Computed values

According to a mean-field microkinetic model on r²SCAN+rVV10//rev-vdW-DF2 (worse than guessing on published processes), thermal TiAl ALD on the Al-terminated (110) face of γ-TiAl with Ti(CH3)Cl3 as the first reactant, AlCl3 as the second and H2 as the third (doses: 10 Pa for 2 s then 100 Pa for 10 s then 100 Pa for 10 s, with 5 s purges) (remark: this model missed its lab check; growth from the precursor alone may be false; the model has no sink for the precursor's carbon, so any that stays limits growth; saturation is unsure, as dense layers rebuild the surface; the slab's lower magnetic state isn't used; etching, with solid TiC favoured; that may be false, as this functional puts deposition too far uphill; the precursor alone deposits more if its residues can form a compound) has a net Al growth per cycle (400 °C) of -0.39 atoms/nm² and a net Ti growth per cycle (400 °C) of -0.38 atoms/nm².